Mg atom inserted into amorphous Na₂Si₂O₅, charge +2, Fermi level at mid-gap, mean over cells' lowest sites | HSE06 on r2SCAN geometries (remark: not checked against measurements; a learned potential made the glass) | formation energy with μ_Mg set to the energy of an isolated Mg atom -4.88 eV
conversion of adsorbed MoO₂Cl₂ and adsorbed SiI₃ into adsorbed MoO₂Cl and adsorbed SiClI₃ on Si-terminated Mo₅Si₃(110) | RPBE//rev-vdW-DF2 (remark: close to its periodic image, so may depend on the cell's size; the barrier may be far too high, as the top wasn't joined to the reactant; no saddle, as the path falls straight to the products) | energy of the highest point on the proposed path relative to the reactants adsorbed separately 0.08 eV
interstitial O near the a-SiO₂/a-InGaZnO₄ interface, 4.7 Å into the amorphous InGaZnO4 from interface 1, bonded to 1 In + 1 O + 1 Zn at charge +2, bonded to 1 Ga + 1 In + 1 Zn at charge -2, Fermi level at the VBM of amorphous InGaZnO4, against O2 molecules | r2SCAN (remark: one site in one model; not checked against measurements) | formation energy for a defect charge of 0 0.88 eV
adsorbate-free GaAs(110), band of the rock of CH3 bonded to Si (the highest in wavenumber of 3 such; 3 modes per cell) at the reacting site after the step SiMe3(NMe2) → SiMe3* + NMe2*, 1.4 nm² cell | r2SCAN+rVV10 (remark: the product may have lower forms) | harmonic vibrational frequency (intensity-weighted average) 846 1/cm | harmonic band position after H → D exchange 703 1/cm
a shorted capacitor of polar (Pca21) HfO2 (111) between Pd(111) electrodes, 6 cation planes thick, fcc Pd strained to fit the film, abrupt single-domain model, polarization counted from cubic fluorite | RPBE on r2SCAN+rVV10 geometries (remark: the same calculation in HSE06 missed its lab check) | φBn at the interface where P points from the electrode into the film 2.47 eV | electron Schottky barrier height with polarization pointing toward the interface 2.31 eV | Φp (P pointing away from the interface) 2.06 eV | Schottky barrier for holes ΦBp (P toward the contact) 2.22 eV
TaN (P-6m2), Be migration by the vacancy mechanism, on Ta's site, paired with a vacancy of Ta, rich limits set by the pure elements or spontaneous vacancies, ignoring other compounds | RPBE on r2SCAN geometries (remark: the same calculation in r2SCAN missed its lab check; a structure wasn't relaxed in its final electronic state; diffusion in real samples may be far faster) | Ea for diffusion, equilibrium cv, Ta-rich 4.42 eV | Ea for diffusion, equilibrium cv, N-rich 2.53 eV
non-crystalline Ga-Zn oxide of metal composition Ga:Zn = 2:1, Zn atom (bonded to 4 O; 3.09 Å from the defect) at interstitial H (charge -1; as H on metal; nearest metals Zn at 1.6 Å, Ga at 1.8 Å, Ga at 2.9 Å, Zn at 3.1 Å and Zn at 3.2 Å) | r2SCAN (remark: not checked against measurements; a learned potential made the glass; usually not the lowest form at this charge; without the cell's charged background, about 0.2 eV higher per unit of positive charge; with the core hole its sign may differ) | initial-state Zn 1s core-level shift (CLS) from the mean Zn binding energy in the defect-free film -0.58 eV | initial-state zinc 1s core-electron binding energy minus that of the same atom without the defect -0.04 eV
CH₃CH(CH₂)CH₃ ligand loss from adsorbed Al(CH₃CH(CH₂)CH₃)3, Al(CH₃CH(CH₂)CH₃)3* → Al(CH₃CH(CH₂)CH₃)2* + CH₃CH(CH₂)CH₃*, on the Al-terminated Ni₂Al₃(10-11) surface | r2SCAN+rVV10//rev-vdW-DF2 (remark: the same calculation in rev-vdW-DF2 missed its lab check) | energy barrier for the surface reaction from the adsorbed initial state 0.06 eV | energy of the activated complex relative to the reactant in the gas phase -1.53 eV
wurtzite AlN, Pt replacing Al, charge +1, 2 unpaired electrons, no free-carrier scattering, averaged over directions | r2SCAN + T-matrix and Boltzmann transport (remark: this method missed its lab check on dopants that give free carriers; the defect's scattering is probably a little low; leaves out scattering by the defect's spin or reorientation) | defect concentration nd that lowers κL by 10% at 300 K 1.8e+18 cm⁻³ | defect concentration nd that lowers κL by 50% at 300 K 3.6e+19 cm⁻³
CH₃C(CH₂)(CH₃)N adsorbed on Si-terminated Mo₃Si(110) precovered with 14.8 N per nm², 1.35 nm² cell | rev-vdW-DF2 (remark: the surface itself rearranges; the layer rearranges into a lower form than its reference; the layer has a lower arrangement that the search missed; may include a further rebuilding of the surface) | net QTAIM charge on the adsorbate -1.82 e | adsorption-induced work function change -0.61 eV | largest harmonic frequency of the adsorbed species 3021 1/cm
the aqueous cleavage of the Si-C bond of Si(OH)3-CF3 (a cluster model of a low-k film, as made or after a plasma) by F⁻, 3 further explicit waters, etchant at 1 mol/L, associative path | PBE0-D3(BJ)/SMD//B3LYP-D4 (remark: this method missed its lab check) | overall free-energy barrier ΔG‡ (25 °C, largest climb from the reactants or any earlier minimum) 70.1 kJ mol⁻¹ | log₁₀(k_TST/s⁻¹) per bond (25 °C, [etchant] = 1 M) 0.5
reaction MoH2(cyclo[C(CH2CH2)CHCHCHCH])(EtCp)* → MoH2(EtCp)* + cyclo[C(CH2CH2)CHCHCHCH]* on Mo(110) | harmonic transition-state theory on RPBE//rev-vdW-DF2 (remark: an adsorbate's ring lies on the surface, and has nearly left its metal) | log10 of the forward rate constant in s⁻¹ at 200 °C 9.6 | log10 of the forward rate constant in s⁻¹ at 300 °C 10.2 | log10 of the forward rate constant in s⁻¹ at 400 °C 10.7